First-principles data

## a-Ga₂O₃, O atom (bonded to 3 Ga; 2.56 Å from the defect) at an O vacancy (charge 0; the missing O was bonded to 3 Ga; nearest metals Ga at 1.5 Å, Ga at 1.7 Å, Ga at 2.0 Å, Ga at 2.8 Å and Ga at 3.1 Å)
HSE06 on r²SCAN geometries results
remark: such values missed their lab check; a learned potential made the glass
quadrupole coupling C_Q of ¹⁷O: 6.96 MHz

## non-crystalline In–Ga–Zn oxide with [In]:[Ga]:[Zn] = 5:1:6, mean spectrum of 8 random O atoms, defect-free, quenched sample 2, 1 eV broadening, energy scale calibrated to ZnO's measured peak
LAK with a full core hole on r²SCAN geometries results
remark: such values missed their lab check; a learned potential made the glass
onset of the O K-edge absorption (where the cross-section reaches 0.25 Mb): 531.45 eV
centroid of the O K-edge absorption (over 528 to 548 eV): 538.32 eV
peak energy of the O K-edge absorption (1st of 2 peaks): 533.9 eV
peak energy of the O K-edge absorption (2nd of 2 peaks): 537.9 eV

## gaseous Ni(PMe3), name: (trimethylphosphine)nickel
ωB97X-D3(BJ) results
remark: a ground state's spin is unsure
Ni-P distance: 2.027 Å

## bare Cu(111), inhibitor layer of (diethylamino)trimethylsilane (bound by SiMe3(NEt2) → SiC7H18N* + ½ H2), 1.48 nm² cell
rev-vdW-DF2//r²SCAN+rVV10 results
remark: r2SCAN+rVV10 missed its lab check on layers' densities and losses; this layer may not form
reaction energy per added molecule (from 0 to 0.7 per nm²): -0.07 eV

## gaseous SiH2(OH)2, name: dihydroxysilane
B2GP-PLYP-D3(BJ)//ωB97X-D3(BJ) results
remark: not checked against measurements
vertical ionization energy: 11.67 eV
adiabatic ionization energy: 10.55 eV

## AlN (aluminum nitride) [P6₃mc], wurtzite structure, in shear on (11-20) along [0001], other stresses relaxed
DFT (r2SCAN) results
strain normal to the plane (at 1.4% shear strain): 0.0 %
strain normal to the plane (at 3.5% shear strain): -0.1 %
strain normal to the plane (at 7% shear strain): -0.3 %
strain normal to the plane (at 10.5% shear strain): -0.6 %
strain normal to the plane (at 14% shear strain): -1.1 %
strain normal to the plane (at 17.5% shear strain): -1.8 %

## clean Mo(110), C atom (bonded to 2 H and C, and to 3 Mo of the surface) of intact adsorbed C2H4, coverage 0.89 per nm²
PBEsol ΔSCF on r²SCAN+rVV10 geometries results
remark: at best metastable, as a reacted form is lower
core-level C 1s binding energy (from the Fermi level, calibrated to one measured line): 284.47 eV

## gas-phase reaction SnMe3(NHtBu) → SnMe3 + NHtBu
a collision-limit estimate on ωB97M(2)//PBE0-D3(BJ) results
remark: not checked against measurements
log10 of an upper bound on the high-pressure rate constant in s⁻¹ (200 °C): -14.2
log10 of an upper bound on the high-pressure rate constant in s⁻¹ (300 °C): -8.3
log10 of an upper bound on the high-pressure rate constant in s⁻¹ (400 °C): -4.1